Computed values

Task: estimate the HISS result for an O vacancy with added 2 H near the interface of SiO2 on Si(001) (model 2) (0.2 Å from interface 1 on the amorphous SiO₂ side) (remark: one site in one model; shallow levels aren't counted).
Answer: thermodynamically stable charge state across the entire band gap of Si 0.00 e

Q: What does r2SCAN give for an O atom (bonded to 1 In and 2 Ga; 3.28 Å from the defect) at interstitial H (charge +1; as a hydroxyl; nearest metals Ga at 2.5 Å, In at 2.6 Å, Ga at 2.7 Å, Ga at 2.8 Å and In at 3.2 Å) in amorphous In-Ga oxide (In:Ga = 1:2) (remark: not checked against measurements; a learned potential made the glass; without the cell's charged background, about 0.2 eV higher per unit of positive charge; with the core hole its sign may differ)?
A: The initial-state O 1s binding energy relative to the average for oxygen in the defect-free film is 0.18 eV and the O 1s binding energy shift in the initial-state approximation, relative to the same atom without the defect is -0.09 eV.

Q: What does PW6B95-D3(BJ)//ωB97X-D3(BJ) give for the product adduct in the gas-phase ligand-exchange reaction of In(CH₃)₃ with TiCl₄ to give In(CH₃)₂Cl and Ti(CH₃)Cl₃ (total electron spin 0) (remark: not checked against measurements)?
A: The relative enthalpy at 298 K (vs. separated reactants) is -73.0 kJ/mol.

Q: What does RPBE//r²SCAN+rVV10 give for the reaction PH2* + H* → PH* + H2(g) (elimination from an adsorbed fragment; the group's H leaves with the other site's H) at the two atoms of one dimer (Ge-PH2 and Ge-H) on otherwise hydrogen-covered germanium (001)-(2×1) surface (2.56 nm² surface cell) (remark: not checked against measurements; the path's product lies well above the lowest)?
A: The overall reaction energy, products separated is 1.75 eV, the reaction energy, final state = products on the surface before desorption is 1.76 eV and the E_des (product) is -0.02 eV.

Task: estimate the rev-vdW-DF2//r²SCAN+rVV10 result for MoO₂Cl₂ on clean anatase TiO₂(001) (non-dissociative adsorption, θ = 0.78 nm⁻²) (remark: not checked against measurements; partly dissociated, with a bond stretched by over 18%; the real surface's reconstruction is left out; the surface is metastable, as it has a lower form; a bond of the surface opens).
Answer: ΔE_ads (negative means binding) -3.03 eV

Q: What does r²SCAN on HSE06 geometries give for Mg on Hf's site next to Ti on Hf's site in monoclinic HfO2 (P21/c) (charge -1, spin 1/2, about C1 symmetry, nucleus: O with 1 Mg at 2.16 Å and 2 Hf at 2.17 to 2.23 Å, with the most spin) (remark: this charge is never the stable one)?
A: The oxygen-17 quadrupole coupling constant (QCC) is -13.0 MHz and the spin density integrated over the atom's Voronoi cell is 0.758 electrons.

Task: estimate the optB88-vdW//rev-vdW-DF2 result for cleavage of SiH₃Cl* into SiH₂Cl* + H* on a NbSi₂(10-12) slab terminated by Si and pre-covered by 7.8 CH₃ per nm² (surface cell area 1.53 nm²) (remark: the same calculation in rev-vdW-DF2 missed its lab check on clean surfaces' barriers; the surface itself rearranges; the layer rearranges into a higher form than its reference, and a lower one may exist; may include a further rebuilding of the surface).
Answer: activation energy (Ea) relative to the adsorbed reactant state 0.05 eV, reverse Ea relative to isolated adsorbed products 0.55 eV and ΔΔE_TS (covered − clean, each vs. gas phase) 0.71 eV

Q: What does HSE06-D3(BJ)//r²SCAN+rVV10 give for the etch step (*Si)2(*SiBr)SiBr + Cl(g) → (*Si)2SiBrCl + *SiBr• (Cl• breaking the Si-Si dimer bond) on Si(100)-(2×1) surface with every surface dimer terminated by one Br per atom (1.18 nm² surface cell) (remark: not checked against measurements; without the halogen atom's spin-orbit coupling)?
A: The ΔE_ads before reaction (negative if bound) is -0.40 eV, the reaction energy referenced to the separated reactants is -1.12 eV and the lowest reaction energy found among the sites, separated reactants to product is -1.27 eV.